DFT results

Task: estimate the DFT (r2SCAN) result for hexagonal La$_{10}$Si$_{8}$O$_{3}$ (P6/mmm, no. 191).
Answer: shortest La–O bond length 2.34 Å, closest Si–Si contact distance 2.39 Å and shortest La–Si bond length 3.10 Å

Task: estimate the DFT (r2SCAN) result for orthorhombic Ti$_{2}$Ru$_{3}$Si (Cmmm, no. 65).
Answer: shortest Ru–Si bond length 2.56 Å and shortest Ti–Ru bond length 2.60 Å

Task: estimate the r2SCAN+rVV10 result for orthorhombic La$_{3}$PaS$_{7}$ (Cmcm, no. 63).
Answer: shortest Pa–S bond length 2.61 Å and shortest La–S bond length 2.82 Å

Q: What does DFT (r2SCAN) give for trigonal Ca$_{3}$Ni$_{2}$Cu$_{2}$P$_{4}$ (P$\bar{3}$m1, no. 164)?
A: The shortest Ni–P bond length is 2.17 Å, the shortest Cu–P bond length is 2.24 Å and the shortest Ca–P bond length is 2.89 Å.

Task: estimate the DFT (r2SCAN) result for tetragonal Y$_{2}$PdN$_{2}$ (I4/mmm, no. 139).
Answer: shortest Pd–N bond length 2.11 Å and shortest Y–N bond length 2.30 Å

Task: estimate the DFT (r2SCAN) result for monoclinic Sc$_{2}$Fe$_{3}$Si$_{4}$ (P2$_{1}$/c, no. 14).
Answer: shortest Fe–Si bond length 2.33 Å and shortest Sc–Si bond length 2.65 Å

Q: What does r2SCAN+U give for tetragonal LiNiPdF$_{6}$ (P4$_{2}$nm, no. 102)?
A: The shortest Ni–F bond length is 1.97 Å, the shortest Li–F bond length is 1.98 Å and the shortest Pd–F bond length is 1.98 Å.

Q: What does r2SCAN+U give for monoclinic SrNp$_{4}$O$_{12}$ (C2/m, no. 12)?
A: The shortest Np–O bond length is 1.91 Å and the shortest Sr–O bond length is 2.59 Å.

Task: estimate the DFT (r2SCAN) result for La₂CuSiN (P2₁/m).
Answer: shortest Cu–N bond length 1.97 Å, shortest Cu–Si bond length 2.38 Å and shortest La–N bond length 2.38 Å

Task: estimate the r2SCAN+rVV10 result for monoclinic BiCmBr$_{6}$ (C2, no. 5).
Answer: nearest-neighbour distance d(Cm–Br) 2.86 Å and shortest Bi–Br bond length 2.87 Å

Q: What does r2SCAN+rVV10 give for monoclinic C$_{15}$H$_{14}$BrN$_{3}$O$_{4}$ (P2$_{1}$, no. 4)?
A: The shortest H–Br bond length is 2.24 Å.

Task: estimate the r2SCAN+rVV10 result for CsLiCaCl4 (P21/m).
Answer: shortest Li–Cl bond length 2.25 Å, shortest Ca–Cl bond length 2.69 Å and shortest Cs–Cl bond length 3.25 Å

Task: estimate the DFT (r2SCAN) result for tetragonal Y$_{4}$Ru$_{3}$Zn (P4/mmm, no. 123).
Answer: shortest Y–Ru bond length 2.94 Å and shortest Y–Zn bond length 3.00 Å

Task: estimate the DFT (r2SCAN) result for hexagonal CaPd$_{2}$Sn (P6$_{3}$/mmc, no. 194).
Answer: shortest Pd–Sn bond length 2.72 Å and shortest Ca–Pd bond length 2.96 Å

Task: estimate the DFT (r2SCAN) result for orthorhombic Mg$_{4}$CoSn (Immm, no. 71).
Answer: closest Co–Co contact distance 2.39 Å, shortest Mg–Co bond length 2.54 Å and shortest Mg–Sn bond length 2.92 Å

Task: estimate the DFT (r2SCAN) result for tetragonal Y$_{2}$Pt$_{4}$GaGe$_{3}$ (P$\bar{4}$m2, no. 115).
Answer: shortest Pt–Ge bond length 2.41 Å, shortest Pt–Ga bond length 2.51 Å and shortest Y–Ge bond length 3.23 Å

Q: What does DFT (r2SCAN) give for monoclinic Rb$_{2}$Na$_{2}$IrO$_{4}$ (P2$_{1}$/c, no. 14)?
A: The shortest Ir–O bond length is 1.91 Å, the shortest Na–O bond length is 2.31 Å and the shortest Rb–O bond length is 2.77 Å.

Task: estimate the r2SCAN+rVV10 result for triclinic C$_{15}$H$_{14}$N$_{2}$O$_{6}$ (P$\bar{1}$, no. 2).
Answer: shortest H–O bond length 0.97 Å, shortest C–H bond length 1.08 Å, shortest C–O bond length 1.23 Å, shortest O–N bond length 1.23 Å, shortest C–N bond length 1.37 Å and closest C–C contact distance 1.38 Å

Task: estimate the DFT (r2SCAN) result for monoclinic Sc$_{8}$Sn$_{2}$Te (C2/m, no. 12).
Answer: shortest Sc–Te bond length 2.88 Å and shortest Sc–Sn bond length 2.96 Å

Q: What does DFT (r2SCAN) give for tetragonal Sr$_{2}$Ni$_{4}$GeSb$_{3}$ (P$\bar{4}$m2, no. 115)?
A: The shortest Ni–Ge bond length is 2.51 Å, the shortest Ni–Sb bond length is 2.51 Å and the shortest Sr–Sb bond length is 3.35 Å.

Task: estimate the r2SCAN+rVV10 result for Ca₂AsBr (C2/c).
Answer: shortest Ca–As bond length 2.87 Å and shortest Ca–Br bond length 3.07 Å

Q: What does DFT (r2SCAN) give for tetragonal ScCrPd$_{14}$ (P4/mmm, no. 123)?
A: The shortest Cr–Pd bond length is 2.75 Å, the closest Pd–Pd contact distance is 2.75 Å and the shortest Sc–Pd bond length is 2.76 Å.

Task: estimate the r2SCAN+rVV10 result for tetragonal Te$_{3}$Se (P4/mmm, no. 123).
Answer: shortest Te–Se bond length 3.09 Å and closest Te–Te contact distance 3.09 Å

Q: What does DFT (r2SCAN) give for rhombohedral Ba$_{2}$Pt$_{3}$O$_{8}$ (R$\bar{3}$m, no. 166)?
A: The shortest Pt–O bond length is 2.03 Å and the shortest Ba–O bond length is 2.51 Å.